Computed values

compound, space group, case, functional, remark, result
SiO2(101) surface (α-cristobalite) bearing 4.9 OH/nm² as single silanols, -, "reaction O-AlMe2* + H2O → O-AlMe(OH)* + CH4 (co-reactant's ligand exchange; following O-H* + AlMe3 → O-AlMe2* + CH4; the grafted Al is bonded to one O and one OH of the surface), A = 1.63 nm² per surface cell", r2SCAN+rVV10, -, zero-point correction to the activation barrier (from the adsorbed state) -0.13 eV; zero-point correction to the transition-state energy (relative to the separated reactants) -0.04 eV; zero-point correction to the adsorption energy before reaction 0.09 eV; zero-point correction to the reaction energy (from the separated reactants to the separated products) 0.03 eV
"loss of one F atom from adsorbed SiF3 to the Ir(111) surface, leaving SiF2* and F*", -, -, rev-vdW-DF2, -, Si-F distance in the transition state (breaking bond) 2.42 Å; magnitude of the transition state's imaginary frequency (rigid slab) 192 cm-1; net Bader charge on the adsorbate in the transition state -0.01 e; zero-point correction to the forward barrier -0.05 eV
an isolated pair of neutral K and Sb atoms, -, lowest electronic state found, scalar-relativistic r2SCAN, -, highest occupied orbital energy (2 Å apart) -3.80 eV; highest occupied orbital energy (2.2 Å apart) -3.71 eV; highest occupied orbital energy (2.4 Å apart) -3.29 eV; highest occupied orbital energy (2.6 Å apart) -3.11 eV; highest occupied orbital energy (2.8 Å apart) -3.15 eV
Hf3Sb, I-4, DFT-r2SCAN optimised crystal structure, HSE06, -, ballistic conductance per area (across the (001) plane) 0.211 ×10¹⁵ S/m²; ballistic conductance per area (across the (100) plane) 0.119 ×10¹⁵ S/m²; ballistic conductance per area (across the (110) plane) 0.122 ×10¹⁵ S/m²; ballistic conductance per area (across the (101) plane) 0.201 ×10¹⁵ S/m²; ballistic conductance per area (across the (111) plane) 0.194 ×10¹⁵ S/m²
ZB InP, -, "B substitutional on P, charge state -2, free-carrier scattering neglected, defect concentration 1 × 10²⁰ cm⁻³", PBEsol (partly with r2SCAN force constants) + T-matrix and Boltzmann transport, the same calculation in r2SCAN missed its lab check on dopants that give free carriers; the defect's scattering is probably a little low, lattice thermal conductivity at 300 K (free paths limited by boundaries to 20 nm) 3.72 W/(m K); lattice thermal conductivity at 300 K (free paths limited by boundaries to 100 nm) 8.49 W/(m K); lattice thermal conductivity at 300 K (free paths limited by boundaries to 1000 nm) 18.7 W/(m K)
the reactant complex of the gas-phase oxidative addition Ni(CO)3 + SiH2Cl2 → Ni(SiH2Cl)Cl(CO)3, -, singlet, ωB97M-V//ωB97X-D3(BJ), not checked against measurements, enthalpy at 298 K relative to the separated reactants -27.0 kJ/mol
aqueous cleavage of the Si-Si bond of SiH(OH)-SiH2 in the ring SiH(OH)(SiH2)4 (a cluster model of amorphous silicon) by HF2⁻, -, "3 additional explicit H₂O, etchant at 1 mol L⁻¹, associative reaction path", r2SCAN-D4/SMD//B3LYP-D4, this method missed its lab check; the change with temperature is unreliable, "log10 of the Eyring rate per bond in s⁻¹ (80 °C, 1 mol/L of etchant) 4.0"
isolated neutral Y–Tl atom pair, -, "lowest electronic state found, relative to the separated-atom limit", scalar-relativistic r2SCAN, not checked against measurements, interaction energy (0.8 Å apart) 714.7 eV; interaction energy (0.9 Å apart) 439.1 eV; interaction energy (1 Å apart) 277.2 eV
splitting of adsorbed SiH2Cl into adsorbed SiHCl and one hydrogen adatom on the silicon-terminated (10-11) plane of hexagonal MoSi2, -, -, RPBE//rev-vdW-DF2, "a pose with a barely broken bond is lower; no saddle, as the path falls straight to the products", energy of the proposed path's top above the adsorbed reactant 0.00 eV
amorphous InGaZnO_x (In/Ga/Zn molar ratio 1/1/2), -, "O atom (bonded to 2 In and 2 Zn; 3.86 Å from the defect) at an O vacancy (charge 0; the missing O was bonded to 2 In and 1 Ga; nearest metals In at 2.0 Å, In at 2.4 Å, Ga at 2.6 Å, Zn at 3.1 Å and In at 3.8 Å)", LAK on r2SCAN geometries, such values missed their lab check; a learned potential made the glass, quadrupole coupling C_Q of ¹⁷O 2.85 MHz
"gaseous N,N'-di-tert-butylacetamidine (HtBu-amd)", -, "N atom (bonded to H and 2 C), molecule in vacuo", r2SCAN ΔSCF on r2SCAN+rVV10 geometries, -, "core-level N 1s binding energy (from the vacuum level, calibrated to one measured line) 404.53 eV; core-level N 1s binding-energy shift (relative to N bonded to 3 H in gaseous NH3) -0.99 eV; initial-state part of the N 1s shift (relative to N bonded to 3 H in gaseous NH3) 0.78 eV; final-state (screening) part of the N 1s shift (relative to N bonded to 3 H in gaseous NH3) -1.77 eV"
bare Cu(111), -, "RuO4 adsorbed on a full inhibitor layer of butanoic acid (bound by nPrCOOH → C4H7O2* + ½ H2; 6.1 per nm²), 1.48 nm² cell, gas at 10 Pa", transition-state theory on rev-vdW-DF2//r2SCAN+rVV10, "not checked against measurements; it binds more strongly between the inhibitors; the adsorbed precursor is ionized, so this holds only at about one per cell; with estimated vibrations", "log10 of the equilibrium fractional coverage by the intact molecule, ignoring reactions (250 °C) -6.9"
bare (0001) face of ruthenium, -, "reaction SiMe3Cl → C3H8ClSi* + H* (by C-H scission; SiMe3Cl = chlorotrimethylsilane), A = 1.01 nm² per cell", rev-vdW-DF2//r2SCAN+rVV10, r2SCAN+rVV10 missed its lab check on barriers, activation barrier (from the adsorbed state) 0.60 eV; transition-state energy (relative to the separated reactants) -0.08 eV
bare (110) face of tungsten, -, "reaction Mo(NMe2)4 → C8H23MoN4* + H* (by C-H scission; Mo(NMe2)4 = tetrakis(dimethylamido)molybdenum), A = 1.13 nm² per cell", optB88-vdW//r2SCAN+rVV10, r2SCAN+rVV10 missed its lab check on barriers; other bonds change too, transition-state energy (relative to the separated reactants) -3.64 eV
elementary step SiI2CH2CHCH2* → SiICH2CHCH2* + I* at the Ni/Si-terminated (111) surface of NiSi, -, -, harmonic transition-state theory on rev-vdW-DF2, this method missed its lab check on barriers, log10 of the forward rate constant in s⁻¹ (200 °C) 11.8; log10 of the forward rate constant in s⁻¹ (300 °C) 12.0; log10 of the forward rate constant in s⁻¹ (400 °C) 12.1
"substitutionally doped 2H-MoSe2 (P63/mmc, Nb on Mo, site fraction 12.5%, N_Nb = 2.0×10²¹ cm⁻³)", -, "bulk layered material, ordered neutral dopants, lattice constants fixed at pristine r2SCAN+rVV10 values, SOC neglected", LAK on r2SCAN+rVV10 geometries, the same calculation in HSE06 missed its lab check; the sampled k-points may miss some valleys, optical effective mass of the holes 1.09 m_e; unscreened plasma energy 1.60 eV
amorphous TiO2, -, "one Ar atom, at one cell's lowest site, centred 2.3 Å from the nearest atom of the undisturbed glass, closest contact Ar to O 2.58 Å", r2SCAN on r2SCAN+rVV10 geometries, not checked against measurements; a learned potential made the glass, "solution energy (from the free gas, negative if bound) 1.52 eV"
"scandium and tantalum co-doped tetragonal-phase Hf0.5Zr0.5O2 (P42/nmc), at 6.25% and 6.25% of cation sites, respectively", -, "fully relaxed, single Hf14Zr14Sc2Ta2O64 SQS", LDA, not checked against measurements, shortest edge of the pseudocubic cell 5.009 Å; middle edge of the pseudocubic cell 5.013 Å; longest edge of the pseudocubic cell 5.107 Å
C-type Sc2O3, -, "Sc vacancy defect adjacent to a N substitutional on O, charge +2, C1 symmetry, local vibrational mode: the 3rd highest of 3", r2SCAN, "its lab check passed, but had no case like this", harmonic wavenumber 824 cm-1; harmonic wavenumber (¹⁵N in place of ¹⁴N at the defect's N) 819 cm-1
alpha-Al2O3, R-3c, "Hf on Al's site next to N on O's site, charge 0, C1 symmetry, local vibrational mode: the only one", HSE06 at r2SCAN's lattice, "its lab check passed, but had no case like this; the structure may be metastable in r2SCAN; may lie within the host's longitudinal optical band", harmonic wavenumber 926 cm-1
perovskite SrTiO3 with 2 La for Sr and 1 Sr vacancy in 8 formula units, -, "lowest arrangement found, stress-free, space group P-4m2, pseudocubic axes a ≤ b ≤ c", PBEsol on r2SCAN+rVV10 geometries, not checked against measurements, mean Born effective charge of Ti along a 7.14 e; mean Born effective charge of Ti along b 7.14 e; mean Born effective charge of Ti along c 7.10 e; mean Born effective charge of O along a -3.25 e; mean Born effective charge of O along b -3.25 e; mean Born effective charge of O along c -3.27 e
[Hf(H3SiO4)(OH)3(H2O)2]⁰(aq), -, "distorted octahedral, singlet, ligand bound by 1 O, protonated at O ×3; ligand, in any protonation state: silicate", ωB97M-V/SMD//B3LYP-D4 with no outer waters, -, Wiberg bond order from Hf to the ligand's O 0.63; lowest Wiberg bond order from Hf to hydroxide 0.74; highest Wiberg bond order from Hf to hydroxide 0.84; lowest Wiberg bond order from Hf to water 0.29; highest Wiberg bond order from Hf to water 0.31
Y-doped rocksalt AlN with 4.17% of the cation sites substituted, -, "fully relaxed, single Al46Y2N48 SQS", LDA, the same calculation in r2SCAN+rVV10 missed its lab check, energy relative to the wurtzite phase 221.5 meV per formula unit
charge-compensated Al/Si co-doped polar orthorhombic ZrO2 (Pca2_1) with Al on 12.5% and Si on 6.25% of cation sites and vacancies on 3.12% of O sites, -, "zero stress, single Zr26Al4Si2O62 SQS, single domain, axis 1 ∥ long axis, axis 3 ∥ P (fluorite reference)", PBEsol, not checked against measurements; the polar phase is strongly distorted, elastic constant C44 60 GPa; elastic constant C55 26 GPa; elastic constant C66 68 GPa